Formula	Case	Method	Remark	Result
amorphous Al2O3 with 7.2 OH per nm²	reaction O-H* + MoO2Cl2 → O-MoO2Cl* + HCl at a full inhibitor layer of HCOOH (bound by HCOOH + OH* → CHO2* + H2O; 4.5 per nm²), less one molecule per cell,, 1.11 nm² cell, gas at 10 Pa	transition-state theory on HSE06-D3(BJ)//r²SCAN+rVV10	not checked against measurements; one patch of a glass that a learned potential made; the slab has a lower form; with estimated vibrations	EA (Arrhenius) for volatile product desorption at 400 °C 0.38 eV; log10 of the first-order rate constant for desorption of the gaseous product in s⁻¹ at 400 °C 12.3
OH-terminated amorphous HfO₂ (6.7 OH nm⁻²)	reaction O-H* + HfCpCl3 → O-HfCl3* + CpH (HfCpCl3 = trichloro(cyclopentadienyl)hafnium) at a full inhibitor layer of bis(dimethylamino)dimethylsilane (bound by SiMe2(NMe2)2 + H* → SiC4H12N* + C2H7N; 1.7 per nm²), less one molecule per cell,, 1.19 nm² cell, gas at 10 Pa	transition-state theory on optB88-vdW//r²SCAN+rVV10	not checked against measurements; includes a rearrangement of the surface; one patch of a glass that a learned potential made; other bonds change too; with estimated vibrations	EA (Arrhenius) for volatile product desorption at 250 °C 0.80 eV; log10 of the first-order rate constant for desorption of the gaseous product in s⁻¹ at 250 °C 9.1
methylated amorphous SiO₂ with 2.8 Si-CH₃/nm² and 1.4 OH/nm² (model of SiOCH)	reaction Ru(tmm)(CO)3 → Ru(tmm)(CO)2* + CO (Ru(tmm)(CO)3 = tricarbonyl(trimethylenemethane)ruthenium) at a full inhibitor layer of 1,3-dimethylimidazol-2-ylidene (bound by IMe + H* → C5H9N2*; 0.7 per nm²), 1.45 nm² cell, gas at 10 Pa	transition-state theory on ωB97M-V//r²SCAN+rVV10	not checked against measurements; one patch of a glass that a learned potential made; the slab may have a lower form; with estimated vibrations	EA (Arrhenius) for volatile product desorption at 250 °C 0.18 eV; log10 of the first-order rate constant for desorption of the gaseous product in s⁻¹ at 250 °C 12.3
a-Si₃N₄ surface bearing 4.3 NH₂ groups and 4.3 NH groups per nm²	reaction N-H* + MoCl5 → N-MoCl4* + HCl at a full inhibitor layer of butylamine (bound by BuNH2 → C4H11N*; 1.7 per nm²), less one molecule per cell,, 1.16 nm² cell, gas at 10 Pa	transition-state theory on HSE06-D3(BJ)//r²SCAN+rVV10	not checked against measurements; its edge-sharing tetrahedra may be unusually reactive; its electronic state is in doubt; one patch of a glass that a learned potential made; the separated products may be too high; the slab has a lower form; with estimated vibrations	EA (Arrhenius) for volatile product desorption at 400 °C 0.91 eV; log10 of the first-order rate constant for desorption of the gaseous product in s⁻¹ at 400 °C 9.2
hydroxylated m-ZrO₂(1̄11) surface (4.5 bridging OH/nm²)	reaction O-H* + MoO2Cl2 → O-MoO2Cl* + HCl at a full inhibitor layer of bis(dimethylamino)dimethylsilane (bound by SiMe2(NMe2)2 + H* → SiC4H12N* + C2H7N; 2.3 per nm²), less one molecule per cell,, 1.33 nm² cell, gas at 10 Pa	transition-state theory on HSE06-D3(BJ)//r²SCAN+rVV10	not checked against measurements; with estimated vibrations	EA (Arrhenius) for volatile product desorption at 400 °C 0.36 eV; log10 of the first-order rate constant for desorption of the gaseous product in s⁻¹ at 400 °C 12.5
OH-terminated amorphous Ta₂O₅ (4.7 OH nm⁻²)	reaction Ru(dmbd)(CO)3 → Ru(dmbd)(CO)2* + CO (Ru(dmbd)(CO)3 = tricarbonyl(2,3-dimethylbutadiene)ruthenium), 1.27 nm² cell, gas at 10 Pa	transition-state theory on ωB97M-V//r²SCAN+rVV10	not checked against measurements; one patch of a glass that a learned potential made; other bonds change too; the slab has a lower form	EA (Arrhenius) for volatile product desorption at 250 °C 0.19 eV; log10 of the first-order rate constant for desorption of the gaseous product in s⁻¹ at 250 °C 12.3